Simulation summary

1. Mg2MnTa2O8 (space group C2/c): r2SCAN+U formation enthalpy -3.03 eV/atom
2. CsNbB2O6 (space group Pmn2_1): r²SCAN formation enthalpy -2.71 eV/atom
3. Li3CuO3 (space group P4_2/mnm): r²SCAN formation enthalpy -1.63 eV/atom
4. HgZnS2 (space group Pmn21): r²SCAN formation enthalpy -0.58 eV/atom
5. TeSe3O (space group P1): r2SCAN+rVV10 formation enthalpy -0.23 eV/atom
6. ordered Ba1.5Ca0.5SnO3 (space group P-3m1): r²SCAN formation enthalpy -2.54 eV/atom
7. ZnBeO2 (space group I-42d): r²SCAN formation enthalpy -2.26 eV/atom
8. K2LiBO3 (space group C2): r²SCAN formation enthalpy -2.23 eV/atom
9. Bi2Te2O7 (space group C2/m): r²SCAN formation enthalpy -1.18 eV/atom
10. Ba2LaWO6 (space group C2/m): r2SCAN+U formation enthalpy -3.06 eV/atom
11. Ca3Al3N5 (space group P-1): r²SCAN formation enthalpy -1.40 eV/atom
12. double perovskite strontium aluminum tantalate (space group Fm-3m): r²SCAN formation enthalpy -3.37 eV/atom